Calculated properties

Compound & Symmetry & System & Functional & Remark & Result \\
\hline
Ca4Co3Mg2Rh & C2, monoclinic & - & PBEsol+DMFT & - & largest lasting moment of a d shell in the paramagnet 0.923 μB; largest instantaneous moment of a d shell 1.497 μB; mass enhancement of the quasiparticles 2.245 \\
D03 triiron silicide & - & - & PBEsol+DMFT & - & largest lasting moment of a d shell in the paramagnet 2.354 μB; largest instantaneous moment of a d shell 2.617 μB \\
triiron aluminide & - & (10-10) thin film, about 9 Å thick ({10-10} on the underlying hexagonal axes), with Mn for the outermost Fe & PBEsol+DMFT & - & largest lasting moment of a d shell in the paramagnet 2.598 μB; largest instantaneous moment of a d shell 3.048 μB \\
AgFe2Pd6 & - & (001) thin film, about 8 Å thick (on the ordered crystal's own axes) & PBEsol+DMFT & - & largest lasting moment of a d shell in the paramagnet 3.098 μB; largest instantaneous moment of a d shell 3.171 μB \\
titanium dioxide-II & Pbcn, orthorhombic & - & PBEsol+DMFT & - & largest lasting moment of a d shell in the paramagnet 0.025 μB; largest instantaneous moment of a d shell 1.156 μB \\
BaFeMnP2 & I-4m2, tetragonal & (100) slab, 7.6 Å film & PBEsol+DMFT & - & largest lasting moment of a d shell in the paramagnet 3.233 μB; largest instantaneous moment of a d shell 3.433 μB \\
Cl4GeMn & C2/m, monoclinic & - & PBEsol+DMFT & - & largest lasting moment of a d shell in the paramagnet 4.870 μB; largest instantaneous moment of a d shell 4.883 μB \\
CrH5Rb2 & P4/mmm, tetragonal & - & PBEsol+DMFT & not the ground state & largest lasting moment of a d shell in the paramagnet 3.351 μB; largest instantaneous moment of a d shell 3.522 μB \\